DFT results

## monoclinic HfO2 [P21/c, No. 14], Al–N defect pair (AlHf–NO), charge +3, spin 1/2, on the O site with 3 Hf at a mean 2.08 Å, about C1 symmetry, nucleus: Hf with 6 O at 2.00 to 2.24 Å and 1 N at 2.84 Å, 2.84 Å from the atom with the most spin
DD-PBE0 on HSE06 geometries results
remark: the isotropic part lacks core polarization
Hf-177 isotropic HFCC: -2.04 MHz
dipolar ¹⁷⁷Hf hyperfine coupling constant T (A∥ = a_iso + 2T): 1.79 MHz

## (010)-oriented monoclinic HfO2 between two (001)-oriented TiN electrodes with O added at an areal density of 3.7 nm⁻², N atom (bonded to 1 N at 1.32 Å and 3 Ti at 1.93 to 2.00 Å; 2.5 Å from the defect's centre; 0.3 Å into the electrode from the electrode's outer plane) at interstitial O (2.3 Å into the electrode from the electrode's outer plane) in a stack
r2SCAN ΔSCF results
remark: atoms' shifts narrowly missed their lab check; one small model of the interface; includes a wider rearrangement of the stack; atoms move off their sites
ΔEB(N 1s) relative to the same atom in the defect-free system: 0.63 eV

## In-Ga-Zn oxide (amorphous, 1:2:1 metal atomic ratio), O atom (bonded to 1 In and 2 Ga; 3.81 Å from the defect) at interstitial H (charge +1; as a hydroxyl; nearest metals Zn at 2.4 Å, Ga at 2.4 Å, In at 2.4 Å, Ga at 2.8 Å and In at 2.8 Å)
LAK on r2SCAN geometries results
remark: such values missed their lab check; a learned potential made the glass
C_Q (e²qQ/h) of ¹⁷O: 4.94 MHz

## 4-layer stack of BN in Ab Ba Ac Ca stacking, stacking written from the bottom layer up, anion sites capitalized
r2SCAN+rVV10 results
distance between neighboring atomic planes at the interface of layers 1 and 2 from the bottom: 3.285 angstrom
distance between neighboring atomic planes at the interface of layers 2 and 3 from the bottom: 3.265 angstrom
distance between neighboring atomic planes at the interface of layers 3 and 4 from the bottom: 3.289 angstrom

## amorphous In-Ga oxide (In:Ga = 3:1), Ga atom (bonded to 5 O; 3.97 Å from the defect) at an O vacancy (charge +2; the missing O was bonded to 1 In and 2 Ga; nearest metals Ga at 2.0 Å, Ga at 2.1 Å, In at 2.2 Å, Ga at 3.2 Å and In at 3.2 Å)
LAK on r2SCAN geometries results
remark: such values missed their lab check; a learned potential made the glass
NQCC C_Q for Ga-71: -8.0 MHz

## gas-phase reaction NHCl2 → NCl2 + H
PBE0-D3(BJ) results
remark: not checked against measurements
reaction enthalpy for bond cleavage at 298 K: 316.0 kJ mol⁻¹
ΔS(298 K, 1 bar) for the reaction: 111 J/(mol K)

## pristine Rh(111), C atom (bonded to 3 H and C) of intact adsorbed BuSH, areal coverage of 1.01 per square nanometer
RPBE ΔSCF on r2SCAN+rVV10 geometries results
remark: not checked against measurements; at best metastable, as a reacted form is lower
core-level C 1s binding-energy shift (relative to C bonded to 3 H and C in gaseous BuSH, after adding the adsorbate-free surface's work function): -1.25 eV

## TaF5(a) + H(a) → TaF4(a) + HF(a) on an ε-TaN(10-11) slab terminated by N atoms
rev-vdW-DF2 results
remark: this method missed its lab check; a lower path, on which other bonds change too, may exist; only an estimate, as no saddle converged; a reactant or product has no intact minimum
ETS − EIS, with the reactants adsorbed separately as the initial state: 2.94 eV

## gas-phase reaction PH2Cl → PH2 + Cl
a collision-limit estimate on ωB97M(2)//PBE0-D3(BJ) results
remark: not checked against measurements
maximum possible log10 k∞ at 200 °C, k∞ in s⁻¹: -19.6
maximum possible log10 k∞ at 300 °C, k∞ in s⁻¹: -13.4
maximum possible log10 k∞ at 400 °C, k∞ in s⁻¹: -9.0

## clean (100) surface of TiN, MoO2Cl2 adsorbed on a full inhibitor layer of thiophene (bound by thiophene → C4H3S* + ½ H2; 3.9 per nm²), surface cell area 1.78 nm²
rev-vdW-DF2//r2SCAN+rVV10 results
remark: not checked against measurements; its electronic state is in doubt
molecular E_ads, negative for exothermic adsorption: -1.33 eV

## bare Mo(110) surface, reaction MoOCl4 → MoOCl4* (between the inhibitors) at a full inhibitor layer of butanal (bound by butanal → C4H7O* + ½ H2; 5.9 per nm²), less one molecule per cell,, A = 1.54 nm², P = 10 Pa
transition-state theory on r2SCAN+rVV10 results
remark: not checked against measurements; from a constrained structure, not a true saddle; the adsorbed precursor is ionized, so this holds only at about one per cell; the top may be a constrained point on the way into the layer; with estimated vibrations
Arrhenius activation energy of the reaction from the adsorbed state at 400 °C: 0.70 eV
base-10 logarithm of the Arrhenius A factor for reaction from the adsorbed precursor state in s⁻¹ at 400 °C: 12.6
lg(k/s⁻¹) for the reaction starting from the adsorbed state, 400 °C: 7.4
log10(forward TOF / s⁻¹) at 400 °C, without the back reaction: 4.1

## amorphous In-Ga-Zn oxide (In:Ga:Zn = 1:3:2), O atom (bonded to 1 In, 1 Ga and 1 Zn; 3.97 Å from the defect) at interstitial H (charge -1; as a hydroxyl; nearest metals Ga at 2.5 Å, Zn at 2.5 Å, Ga at 2.6 Å, In at 3.0 Å and Zn at 3.4 Å)
LAK on r2SCAN geometries results
remark: such values missed their lab check; a learned potential made the glass; metals trap two of the electrons, and in HSE06 such forms are almost never as stable as charge +1
C_Q (e²qQ/h) of ¹⁷O: 4.39 MHz